Nb3Te4 (P63/m), (0001) surface, 7.2 Å film by r2SCAN+rVV10 -> calculated energy gap 0.00 eV; vs measured: bulk Nb3Te4 (Nb3Te4 type, P63/m): band gap = 0 eV (a metal, no gap)
AlGaPAs (R3m, #160) by r2SCAN+rVV10 -> max. Γ phonon freq. (computed cell) 455.2 cm^-1
SnPtTe4 (C2/m, #12) by PBEsol -> unit-cell parameter a 12.98 angstrom, lattice parameter b 4.128 angstrom, cell length c 7.223 angstrom, calculated density 8.355 g cm⁻³, ⟨dNN⟩ 2.761 angstrom, conventional-cell β 122.2 deg
InGaTe2 (I222) by optB86b-vdW (remark: doubtful: it includes the strain energy of another functional's geometry) -> ΔH_mix relative to InTe (I4/mcm) and GaTe (I4/mcm) 7.281 meV atom⁻¹